Computed values

At the LC-ωPBE-D3(BJ)/SMD//B3LYP-D4 with no outer waters level, the aqueous conversion of [NbO(H2PO4)2(OH)(H2O)2] (distorted octahedral, singlet, ligand bound by 2 phosphoryl O, protonated at phosphoryl O ×4) to [NbO(H2PO4)(H3PO4)(OH)2(H2O)] (octahedral, singlet, ligand bound by 2 phosphoryl O, protonated at phosphoryl O ×5) (balanced by liquid water; ligand, in any protonation state: phosphate) (remark: not checked against measurements) shows a standard-state Gibbs free energy change (25 °C) of 4.8 kJ mol⁻¹.